DFT results

At the r2SCAN meta-GGA level, the (11-2) surface of Co3Ni7 in C2/m shows a C adsorption energy (r2SCAN) of 2.503 eV, a r2SCAN E$_{ad}$(CH$_3$) of 0.32 eV and a r²SCAN adsorption energy difference ΔE_C − ΔE_CH$_3$ of 2.18 eV.